Simulation summary

According to r²SCAN, Ge_Al at the (112) APB in ruthenium aluminide [Pm-3m, #221] (R = 1/2[11-1], after in-plane sliding away from the ideal structure) has a net atomic charge of Ge from Bader analysis, site nearest the fault plane of -0.13 e, a d_NN(Ge), site closest to fault plane of 2.46 Å, a QTAIM charge of Ge at a site remote from the fault of 0.24 e, a Ge nearest-neighbour distance far from the fault plane of 2.554 Å and a defect relaxation volume away from the fault, in the bulk-like region of 0.1 Å^3.
According to r²SCAN, a vacancy of O next to a vacancy of O in rutile GeO2 [P42/mnm] (charge 0, atom: Ge with 3 O at 1.87 to 1.96 Å, 1.3 Å from the defect) (remark: the vacancy's electrons may be shared out unevenly) has a ground-state q_Bader(Ge) of 1.49 e and a Bader charge difference Δq of Ge (defective minus pristine crystal) of -1.09 e.
At the r²SCAN level, germanium telluride [R3m, #160] (polar rhombohedral structure) shows a Bader charge of Ge (on the site beside 6 Te) of 0.40 e and a Bader charge of Te (on the site beside 6 Ge) of -0.40 e.
According to r²SCAN, Ga_Ge in diamond-cubic germanium (at the experimental lattice parameters, charge state -1) has a mean QTAIM charge q(Ge) of 4 atoms 2.4 Å from the centre of the defect of -0.09 e and a mean QTAIM charge q(Ge) of 11 atoms 4.0 Å from the centre of the defect of 0.00 e.
According to r²SCAN, the Ge_Ga–P_N pair in wurtzite gallium nitride (charge +1, atom: Ge with 3 N at 1.88 Å and 1 P at 2.18 Å, part of the defect) has a ground-state q_Bader(Ge) of 1.73 e.
At the r²SCAN level, the Al_Si–Ge_Si pair in quartz (silica) [P3₂21, #154] (charge -1, atom: Ge with 4 O at 1.70 to 1.76 Å, part of the defect) shows a ground-state q_Bader(Ge) of 2.55 e.
According to r²SCAN, Ge substituting for Mo at the (110) stacking fault in molybdenum disilicide [I4/mmm, #139] (fault vector 1/4[1-11]) has a net atomic charge of Ge from Bader analysis, site nearest the fault plane of -0.11 e, a d_NN(Ge), site closest to fault plane of 2.494 Å, a QTAIM charge of Ge at a site remote from the fault of -0.04 e, a Ge nearest-neighbour distance far from the fault plane of 2.684 Å and a defect relaxation volume away from the fault, in the bulk-like region of 7.4 Å^3.
According to r2SCAN on r2SCAN+rVV10 geometries, a surface Ge atom (bonded to 2 Si and Ge; level with the surface's top heavy atom; one of 2 alike) of bare Si0.5Ge0.5(100), with buckled dimers (p(2×2)) (remark: one random arrangement of the alloy) has a Bader atomic charge q(Ge) in the electronic ground state of 0.02 e and a Q_Bader of Ge (final state, incl. core-hole charge) of -0.29 e.
According to r²SCAN, amorphous SiO₂ with one added Ge atom (charge +3 e, most stable site in each amorphous cell, cell-averaged) (remark: a learned potential made the glass; charge or spin leaves the guest in some cells) has a Bader charge on the Ge atom of 1.78 e and a M_tot of 1 μ_B.
According to r²SCAN, the Ge_Al–Va_Al pair in alpha-alumina [R-3c, #167] (charge -2, atom: Ge with 6 O at 1.85 to 1.94 Å, part of the defect) has a ground-state q_Bader(Ge) of 2.55 e.
At the r²SCAN level, Ge on W's site at the top of the slip by 1/2[11-1] on (112) in W [Im-3m] shows a net atomic charge of Ge from Bader analysis, site nearest the fault plane of -0.51 e, a d_NN(Ge), site closest to fault plane of 2.668 Å, a QTAIM charge of Ge at a site remote from the fault of -0.43 e, a Ge nearest-neighbour distance far from the fault plane of 2.762 Å and a defect relaxation volume away from the fault, in the bulk-like region of -1.5 Å^3.
According to r2SCAN on r2SCAN+rVV10 geometries, a Ge atom (bonded to 4 F, and to Cu of the surface) of intact adsorbed GeF4 on bare Cu(111) (coverage 1.14 per nm²) (remark: at best metastable, as a reacted form is lower) has a Bader atomic charge q(Ge) in the electronic ground state of 1.83 e, a Q_Bader of Ge (final state, incl. core-hole charge) of 1.99 e and a Bader electrons gained by the adsorbate upon core-hole creation (overestimates the charge transfer) of 0.73.
According to r²SCAN, an extra Ge atom in amorphous Ta2N (relaxed from the largest voids, mean over sites) (remark: a learned potential made the glass) has a Q_B(Ge) at the TS of the lowest-E_a hop of -0.91 e, an atomic volume of Ge from Bader analysis, saddle point of the easiest hop of 18.4 Å^3, a local moment on the Ge atom at the top of the lowest migration barrier of 0.0 μ_B and a distance from Ge to its nearest atom at the easiest hop's saddle of 2.33 Å.
At the r2SCAN (VASP) level, Ge_C at the ISF on the (111) plane in carbon [Fd-3m, #227] (defect charge of 0) shows a net atomic charge of Ge from Bader analysis, site nearest the fault plane of 1.6 e, a distance from Ge on the site closest to the fault plane to its nearest C neighbor of 1.777 Å, a distance of the Ge atom from its nominal position when occupying the site nearest the fault plane of 0.01 Å, a QTAIM charge of Ge at a site remote from the fault of 1.6 e, a distance from Ge to its nearest C neighbor in the bulk-like region far from the fault of 1.768 Å and a distance of the Ge atom from its ideal site in the bulk-like region far from the fault of 0.00 Å.
According to r2SCAN on r2SCAN+rVV10 geometries, a Ge atom (in GeH3; bonded to 3 H, and to Si and 2 Ni of the surface) of reacted GeH4 (split into GeH3 (on Ni and Si) and H (on Si)) on bare Pnma-NiSi(010) (shortest cell edge along b) (surface concentration Γ = 0.89 nm⁻²) (remark: the thin slab distorts; the surface is metastable, as it has a lower form; other products may be lower) has a Bader atomic charge q(Ge) in the electronic ground state of 0.63 e, a Q_Bader of Ge (final state, incl. core-hole charge) of 0.37 e and a Bader electrons gained by the adsorbate upon core-hole creation (overestimates the charge transfer) of 0.98.
According to r²SCAN, Ge_Al in wurtzite aluminum nitride [P6₃mc, #186] (charge -1, atom: Ge with 3 N at 2.02 Å, part of the defect) has a ground-state q_Bader(Ge) of 1.00 e.
According to r²SCAN, Ge on Si's site next to interstitial H in β-Si3N4 [P63/m] (charge -1, atom: Ge with 3 N at 1.96 to 2.03 Å, part of the defect) has a ground-state q_Bader(Ge) of 1.10 e.
At the r2SCAN (VASP) level, Ge_Si at the ISF on the (111) plane in silicon [Fd-3m, #227] (defect charge of 0) shows a net atomic charge of Ge from Bader analysis, site nearest the fault plane of -0.4 e, a distance from Ge on the site closest to the fault plane to its nearest Si neighbor of 2.395 Å, a distance of the Ge atom from its nominal position when occupying the site nearest the fault plane of 0.01 Å, a QTAIM charge of Ge at a site remote from the fault of -0.4 e, a distance from Ge to its nearest Si neighbor in the bulk-like region far from the fault of 2.391 Å and a distance of the Ge atom from its ideal site in the bulk-like region far from the fault of 0.00 Å.